Computed values

formula; space group; system; theory; remark; result
Tl2VF4; I4/mmm, no. 139; -; r²SCAN+U; -; magnetization M 0.00 μB per atom
(11-20) Al2BiSb surface; R3m, no. 160; -; DFT (r2SCAN); on (11−20), O next to Al, H to Sb; "kinetic barrier to dissociation of surface-bound H2O with the r2SCAN meta-GGA 0.73 eV; r2SCAN TS energy for H2O dissociation relative to the gas-phase molecule and clean surface -0.28 eV; r2SCAN dissociative adsorption energy of H2O (adjacent fragments) -1.15 eV"
LiCaCuSnS4; I-4, no. 82; -; hybrid DFT (HSE06); -; calculated minimum direct band gap 2.63 eV
Ga2Ti4O9; C2/c, no. 15; -; DFT (r2SCAN); the magnetic order is undecided; "maximum atomic magnetic moment μ_max 0.46 μB; μ_0M 0.00 T; min(E_non-FM) − E_FM -1 meV per magnetic atom"
Rb4SrZr8W52Bi8; P4/mmm, no. 123; -; DFT (PBEsol); -; formation energy from the elements -0.04 eV atom⁻¹
WB6O12; R-3; -; DFT (PBEsol); -; "volumetric mass density 3.55 g cm⁻³; decomposition energy ΔE_d (compound minus competing phases) 70 meV per atom"
Zn2SbI; I-42d, no. 122; -; r²SCAN+rVV10; -; "volumetric mass density 5.19 g cm⁻³; decomposition energy ΔE_d (compound minus competing phases) 40 meV per atom; cohesive energy (E_coh) 2.14 eV atom⁻¹"
Hf2Ti7VN10; Pm, no. 6; non-spin-polarized; DFT (r2SCAN); -; formation energy from the elements -1.84 eV atom⁻¹
Rb2MgP2S6; Pnnm; -; r²SCAN+rVV10; -; mean atomic volume 25.6 Å³ per atom
(1 1 4) BaLa24As23 surface; I4/mmm, no. 139; -; r²SCAN+rVV10; perhaps lowered by a distortion; surface energy 0.87 J/m²
KBe6I13; R-3, no. 148; -; r²SCAN+rVV10; -; mean atomic volume 32.5 Å³ per atom
HgZnSn2P4; I-4, no. 82; -; DFT (r2SCAN); -; electronic part of the relative permittivity at the r²SCAN level 12.21